Computed values

At the r²SCAN+rVV10//rev-vdW-DF2 level, HCO(ads) → CH(ads) + O(ads) on the Ru(10-11) surface (remark: the same calculation in rev-vdW-DF2 missed its lab check) shows a transition-state energy relative to the adsorbed reactant of 0.60 eV.
According to rev-vdW-DF2, the dissociation step *CH3N(C)CHCH2N(CH2)CH2 → *CH3N(C)CHCH2 + *CH2NCH2 on the (110) facet of CoAl terminated by both Al and Co (remark: this method missed its lab check) has a transition-state energy relative to the adsorbed reactant of 0.94 eV.
At the r²SCAN+rVV10//rev-vdW-DF2 level, CCHCH2CCCHCHC* → CCH2CHC* + CCHCHC* on Ir(111) (remark: the same calculation in rev-vdW-DF2 missed its lab check) shows a transition-state energy relative to the adsorbed reactant of 1.60 eV.
According to rev-vdW-DF2, the reaction HF* → F* + H* on Mo(321) precovered with 10.8 F per nm² (1.11 nm² cell) (remark: this method missed its lab check on clean surfaces' barriers; the barrier may be too high, as the path starts above the reactants' lowest state) has a transition-state energy relative to the adsorbed reactant of 0.65 eV, a reverse reaction barrier with respect to separately adsorbed products of 1.38 eV and a transition-state energy relative to the gas-phase reactant of 0.41 eV.
At the optB88-vdW//rev-vdW-DF2 level, the SiCl3I* → SiCl3* + I* step on the Ni-terminated δ-Ni2Si(100) slab (axes b < a < c) (remark: the same calculation in rev-vdW-DF2 missed its lab check) shows a transition-state energy relative to the adsorbed reactant of 0.41 eV and a transition-state energy relative to the gas-phase reactant of -0.94 eV.
At the rev-vdW-DF2 level, the elementary step Mo(NH2)Br* → Mo(HBr)(NH)* on β-Mo2N(001) with Mo/N termination (remark: this method missed its lab check; the program warned about an electronic state; only an estimate, as no saddle converged) shows a transition-state energy relative to the adsorbed reactant of 2.78 eV.
According to rev-vdW-DF2, the dissociation of BH2N(C(CH3)(NCH3))(CH3)* into BHN(C(CH3)(NCH3))(CH3)* and H* on Rh(111) (remark: this method missed its lab check) has a transition-state energy relative to the adsorbed reactant of 0.03 eV and a transition-state energy relative to the gas-phase reactant of -2.78 eV.
According to RPBE//rev-vdW-DF2, the reaction CH* → C* + H* on Si-terminated CoSi2(111) (remark: the surface itself rearranges) has a transition-state energy relative to the adsorbed reactant of 1.32 eV.
At the r²SCAN+rVV10//rev-vdW-DF2 level, the reaction HMe-amd* → Me-amd* + H* on Al-terminated θ-CuAl2(001) (HMe-amd: N,N'-dimethylacetamidine, Me-amd: N,N'-dimethylacetamidinate) (remark: the same calculation in rev-vdW-DF2 missed its lab check) shows a transition-state energy relative to the adsorbed reactant of 1.09 eV and a transition-state energy relative to the gas-phase reactant of -1.23 eV.
According to optB88-vdW//rev-vdW-DF2, the reaction TiCp2* → Ti(cyclo[CCHCHCHCH])(Cp)* + H* on Al-terminated Al3Ti(110) (remark: the same calculation in rev-vdW-DF2 missed its lab check; a bond is so stretched that an adsorbate may be little more than its pieces; the barrier may be too low, as DFT didn't follow the whole path) has a transition-state energy relative to the adsorbed reactant of 0.77 eV.
According to rev-vdW-DF2, SiF3I(a) → SiF2I(a) + F(a) on the (110) face of CsCl-prototype RuSi terminated by both Ru and Si (remark: this method missed its lab check; only an estimate, as no saddle converged) has a transition-state energy relative to the adsorbed reactant of 1.00 eV and a transition-state energy relative to the gas-phase reactant of 0.47 eV.
At the rev-vdW-DF2 level, SiF2(CH3)2* → SiF2CH3* + CH3* on W(110) (remark: this method missed its lab check; the saddle is mainly another motion than the bond's breaking) shows a transition-state energy relative to the adsorbed reactant of 0.63 eV and a transition-state energy relative to the gas-phase reactant of 0.20 eV.